At the HSE06 level, interstitial Hf in diamond cubic Si (Fd-3m) (charge +2, spin 1, about C3v symmetry, nucleus: Si with 4 Si at 2.35 to 2.36 Å, 5.96 Å from the atom with the most spin, mean of 3 alike) (remark: the ground state is unsure; the isotropic part lacks core polarization) shows an isotropic part of the ²⁹Si hyperfine tensor of -6.46 MHz and a ²⁹Si dipolar hyperfine coupling T (A∥ = a_iso + 2T) of -0.29 MHz.